First-principles data

With GGA-PBE, we obtain for the dimerized surface with HO–Si–Si(O)–Br units at an applied strain of +1% an ionisation energy of 4.98 eV. With GGA-PBE, we obtain for HO–Si–Si–F dimers an ionisation energy of 5.17 eV.